Calculated properties

compound; symmetry; system; functional; result
ZrTa2VS8; P2/m; -; vdW-DF2; "density of states within about 0.4 eV of the Fermi level 0.463 states/eV per atom; spin polarisation near the Fermi level 33.04 %; largest spin moment on one atom 1.504 μB"
AlW2Nb; I41/amd; -; DFT (PBEsol); "density of states within about 0.4 eV of the Fermi level 0.837 states/eV per atom; shear modulus (Hill average) 61.33 GPa; Young's modulus (Hill average) 168.3 GPa; highest zone-centre vibration of the computed cell 310.8 cm⁻¹; energy relative to the I4/mmm order -15.26 meV/atom; Poisson's ratio (Hill average) 0.372"
Pb2SbTe2Se; Pm; -; r2SCAN+rVV10; density of states within about 0.4 eV of the Fermi level 0.265 states/eV per atom
NbHf4S8Te2; P3m1; -1% uniaxial strain along [11-20]; hybrid DFT (HSE06); density of states within about 0.4 eV of the Fermi level 0.246 states/eV per atom